Simulation summary

[vdW-DF2] tetragonal Al₂LaLuO₆ (P4/mmm), at p = 6 GPa: hole mass (harmonic mean over directions) = 0.947 m_e
[LAK] tetragonal Ge₂O₈TaY (I4̄m2): hole mass (harmonic mean over directions) = 2.771 m_e
[r2SCAN] Rb3TcO4 (I-42m), +2% uniaxial strain along [100], other dimensions held (remark: doubtful): hole mass (harmonic mean over directions) = 6.014 m_e
[r2SCAN] triclinic C₂Li₂N₂SSe (P1), P1 ordering, 67% unlike pairs (remark: doubtful: the cell isn't fully relaxed): hole mass (harmonic mean over directions) = 1.472 m_e, energy relative to the Pm order = -0.410 meV/atom
[mBJ] tetragonal O₄Pb₂Sn (I4/mmm), at p = 3 GPa: hole mass (harmonic mean over directions) = 0.757 m_e, median energy of the optical transitions = 6.607 eV
[rSCAN] trigonal ordered Mg₀.₅Hg₀.₅S (P3m1): hole mass (harmonic mean over directions) = 0.407 m_e
[r2SCAN+D3(BJ)-ATM] triclinic C₃H₇NO₂ (P1̄), at p = 2 GPa (remark: doubtful): hole mass (harmonic mean over directions) = 3.766 m_e
[LDA] orthorhombic AlAsO₄ (C222₁): hole mass (harmonic mean over directions) = 2.086 m_e
[r2SCAN-L] orthorhombic Cl (Pbca), at p = 2 GPa: hole mass (harmonic mean over directions) = 2.845 m_e
[MS1] C5H5N3O (P-1) (remark: doubtful): hole mass (harmonic mean over directions) = 2.155 m_e
[r2SCAN] tetragonal BaO₆SbSrY (I4̄) (remark: doubtful): hole mass (harmonic mean over directions) = 2.413 m_e
[PBEsol] high-temperature BaO₃Si: hole mass (harmonic mean over directions) = 4.424 m_e
[r2SCAN+rVV10] monoclinic InSbSe (Cm): hole mass (harmonic mean over directions) = 0.577 m_e
[HLE16] monoclinic Al₂Mg₃O₈Si (Cm), +1% (010) biaxial strain: hole mass (harmonic mean over directions) = 3.614 m_e
[r2SCAN] BaSi7P10 (P1): hole mass (harmonic mean over directions) = 1.239 m_e
[vdW-DF3-opt1] vacancy-ordered double perovskite Cl₆Cs₂Pt: hole mass (harmonic mean over directions) = 3.121 m_e
[r2SCAN] monoclinic Br₂ClCs₂Hg₂I₃ (Pm), uniaxial [001] strain of +0.8% (remark: doubtful): hole mass (harmonic mean over directions) = 1.997 m_e
[r2SCAN+rVV10] monoclinic Br₆CrMn₂ (C2/m): hole mass (harmonic mean over directions) = 3.432 m_e, largest spin moment on one atom = 4.515 μB
[PBEsol] ScGeTaO6 (P42nm): hole mass (harmonic mean over directions) = 1.905 m_e, shear modulus (Hill average) = 106.8 GPa, Young's modulus (Hill average) = 274.9 GPa, elastic constant C11 = 280.3 GPa, elastic constant C12 = 181.3 GPa
[PBEsol] MgCdZnHgTe4 (Pmm2), -1% uniaxial strain along [010]: hole mass (harmonic mean over directions) = 0.173 m_e, energy relative to the unstrained cell = 0.479 meV/atom, uniaxial stress, positive in tension = -0.444 GPa
[r2SCAN+D3(BJ)] tetragonal Cl₂O (I4₁/amd) (remark: doubtful): hole mass (harmonic mean over directions) = 2.253 m_e
[GLLB-SC] tetragonal GeHf₂O₈Sn (I4̄m2): hole mass (harmonic mean over directions) = 1.780 m_e
[LDA] triclinic C₆H₂B₂Cl₂Se₄ (P1̄), -3% (001) biaxial strain (remark: doubtful): hole mass (harmonic mean over directions) = 2.095 m_e
[PBEsol] monoclinic BaCa₃Ge₄O₁₂ (Pm), -3.6% biaxial (100) strain at constant perpendicular cell length (remark: doubtful): hole mass (harmonic mean over directions) = 1.137 m_e, energy relative to the unstrained cell = 41.44 meV/atom